Computed values

LAK on r2SCAN geometries predicts that a Zn atom (neighbours O at 1.91, 1.98 and 2.01 Å; H at 1.74 Å; nearest metal Ga at 2.91 Å; 1.74 Å from the defect) at an O vacancy holding two H (charge +2; as one H on metal and a hydroxyl; the missing O was bonded to 2 In, 1 Ga and 1 Zn; nearest metals In at 2.0 Å, Zn at 2.1 Å, Ga at 2.3 Å, In at 2.8 Å and Zn at 3.2 Å) in InGaZnO4 in the amorphous state (remark: such values missed their lab check; a learned potential made the glass; the sign means little, as η is near 1) has a C_Q (e²qQ/h) of ⁶⁷Zn of -17.5 MHz and a η (EFG) of 0.92.